DFT results

With r2SCAN, we obtain for YAlO$_{3}$ (Pnma) ((001) in-plane biaxial strain of -2.4%, no out-of-plane cell relaxation) (remark: without LO-TO splitting) a maximum zone-center phonon frequency (no LO-TO splitting) of 799 1/cm.